Formula, Symmetry, Theory, Remark, Energy of mixing from SnWO5 and GeWO5 in the Cm structure [meV/atom]
Sn2GeW3O15, Cm, PBE, doubtful: it includes the strain energy of another functional's geometry, -3.177